- Rb2IF (P4/mmm): DFT-LDA (remark: doubtful: the cell and its end members may not have kept one structure) excess enthalpy over a mechanical mixture of Fm-3m RbI and Fm-3m RbF 292.2 meV per atom